{"formula": "Ca2ZnNSb", "sg": "P4/mmm", "xc": "PBEsol", "cell volume per atom [Å3/atom]": 19.5}
{"formula": "tetragonal KGaSnS₄", "sg": "I4̄", "case": "(001) biaxial strain, ε = +1.5%", "xc": "PBEsol", "remark": "without LO-TO splitting", "ω_max(Γ) [cm⁻¹]": 359}